Computed values

Compound  Symmetry  System  Theory  Remark  Highest occupied electronic state referenced to the bulk valence band edge (bulk Eg = 2.09 eV) [eV]  Energy of the lowest empty state with respect to the top of the bulk valence band, at a bulk energy gap of 2.09 eV [eV]
AlAs  #216  full screw dislocation, Burgers vector 1/2⟨110⟩, line along ⟨110⟩, core structure: glide set, reconstructed with a double period, dipole array with cores 20 Å apart  HSE06 on r²SCAN geometries  this method missed its lab check  0.23  1.82